Calculated properties

r2SCAN meta-GGA gives Al₃Th (P6₃/mmc) a net magnetic moment of 0.0 μB per atom.

GGA-PBEsol predicts that RuTcV₂ (Fm-3m) has a net magnetic moment of 0.0 μB per atom.

r2SCAN meta-GGA gives AlGeHoO (P4/nmm) (remark: 4f moments left out) a net magnetic moment of 0.0 μB per atom.

HSE06 hybrid DFT gives GeLi₂Te₃ (Cmc2₁) a net magnetic moment of 0.0 μB per atom.

r2SCAN meta-GGA predicts that lithium disilicate (Pbcn) has a net magnetic moment of 0.0 μB per atom.

GGA-PBEsol gives ThHg2 (P6/mmm) a net magnetic moment of 0.0 μB per atom.

rev-vdW-DF2 predicts that AlPd₂ (Pnma) has a net magnetic moment of 0.0 μB per atom.

r2SCAN+rVV10 gives BrK₃S (Pm-3m) a net magnetic moment of 0.0 μB per atom.